Computed values

tetragonal LiTiO3 (P4mm, no. 99) by DFT (r2SCAN) => volumetric mass density 2.955 g/cc, mean nearest-neighbour distance 1.920 angstrom, lattice constant a 3.867 angstrom, length of lattice vector c 3.863 angstrom, mean bond length between the Li site and its 8 nearest neighbours 2.445 angstrom
monoclinic BeCd2HgSe4 (Pm, no. 6) by DFT (PBE) => volumetric mass density 5.904 g/cc, mean nearest-neighbour distance 2.468 angstrom, lattice constant a 6.018 angstrom, cell length b 4.167 angstrom, length of lattice vector c 8.415 angstrom, conventional unit cell angle β 90.03 °
WSn2S3Se3 (P3m1) by rev-vdW-DF2 => volumetric mass density 6.113 g/cc, mean nearest-neighbour distance 2.595 angstrom, lattice constant a 3.629 angstrom, length of lattice vector c 17.97 angstrom, mean bond length between the W site and its 6 nearest neighbours 2.545 angstrom
VFe (Pm-3m) by DFT (LDA) => volumetric mass density 7.990 g/cc, mean nearest-neighbour distance 2.434 angstrom, lattice constant a 2.810 angstrom, mean bond length between the Fe site and its 8 nearest neighbours 2.434 angstrom; vs experiment: a = 2.91 Å (CsCl type)